Computed values

Ba3Al2Ge2 [Immm], r2SCAN structure, axes a < b < c; PBEsol + Boltzmann transport with a constant relaxation time (remark: the same calculation in r2SCAN missed its lab check on Hall coefficients for a constant mean free path; a component's sign depends on the scattering that is assumed; so anisotropic that a polycrystal's value can lie far from the mean); ordinary low-field Hall coefficient R_H for B ∥ a at 295 K (negative for electrons): 42.6 ×10⁻¹⁰ m³/C; ordinary Hall effect (OHE) coefficient in a weak b-axis magnetic field at 295 K (negative for electrons): 0.269 ×10⁻¹⁰ m³/C; low-field ordinary Hall coefficient R_H at 295 K for B ∥ c: 1.37 ×10⁻¹⁰ m³/C; low-field ordinary Hall constant at 295 K, averaged over field directions (positive if hole-like): 14.7 ×10⁻¹⁰ m³/C
D022 NbPd3 [I4/mmm]; PBEsol + Boltzmann transport with electron-phonon scattering (remark: the same calculation in r2SCAN missed its lab check on Hall coefficients for a constant mean free path); ordinary low-field Hall coefficient R_H for B ∥ a at 295 K (negative for electrons): 3.49 ×10⁻¹⁰ m³/C; low-field ordinary Hall coefficient R_H at 295 K for B ∥ c: 4.28 ×10⁻¹⁰ m³/C; low-field ordinary Hall constant at 295 K, averaged over field directions (positive if hole-like): 3.75 ×10⁻¹⁰ m³/C; phonon-limited Hall mobility at 295 K from direction-averaged transport coefficients: 30 cm²/(V s)
orthorhombic PdSn, r2SCAN cell and atomic positions, with c > a > b; LAK + Boltzmann transport with a constant mean free path (remark: the same calculation in r2SCAN missed its lab check; a component's sign depends on the scattering that is assumed); ordinary low-field Hall coefficient R_H for B ∥ a at 295 K (negative for electrons): 0.402 ×10⁻¹⁰ m³/C; ordinary Hall effect (OHE) coefficient in a weak b-axis magnetic field at 295 K (negative for electrons): -5.07 ×10⁻¹⁰ m³/C; low-field ordinary Hall coefficient R_H at 295 K for B ∥ c: 0.001 ×10⁻¹⁰ m³/C; low-field ordinary Hall constant at 295 K, averaged over field directions (positive if hole-like): -1.56 ×10⁻¹⁰ m³/C
Nb5Ge3 [P63/mcm], r2SCAN structure; LAK + Boltzmann transport with a constant mean free path (remark: the same calculation in r2SCAN missed its lab check; the mean Hall coefficient's sign depends on the scattering that is assumed); ordinary low-field Hall coefficient R_H for B ∥ a at 295 K (negative for electrons): 7.96 ×10⁻¹⁰ m³/C; low-field ordinary Hall coefficient R_H at 295 K for B ∥ c: -11.9 ×10⁻¹⁰ m³/C; low-field ordinary Hall constant at 295 K, averaged over field directions (positive if hole-like): 1.35 ×10⁻¹⁰ m³/C